Calculations on the reaction [C2H5O]* + Hf(NEtMe)4 → NEtMe* + [C2H5O]Hf(NEtMe)3 (Hf(NEtMe)4 = tetrakis(ethylmethylamido)hafnium) at a full inhibitor layer of ethanol (bound by EtOH + OH* → C2H5O* + H2O; 5.9 per nm²) on a-HfO2 with an OH site density of 6.7 sites/nm² (10 Pa gas pressure, 1.19 nm² cell) with transition-state theory on ωB97M-V//r²SCAN+rVV10 (remark: not checked against measurements; crowded by its periodic images; from a constrained structure, not a true saddle; one patch of a glass that a learned potential made; with estimated vibrations) yield a log10 of the net rate per site in s⁻¹, ignoring competing reactions (150 °C) of -26.9, a log10 of the net rate per site in s⁻¹, ignoring competing reactions (250 °C) of -23.2 and a log10 of the net rate per site in s⁻¹, ignoring competing reactions (350 °C) of -20.6.